{"formula": "CaCd4Se4Te", "sg": "Cm", "xc": "optB88-vdW", "remark": "doubtful: the cell and its end members may not have kept one structure", "mixing energy relative to Ca5Se4Te and Cd5Se4Te in the I4/m structure [meV/atom]": 5.275}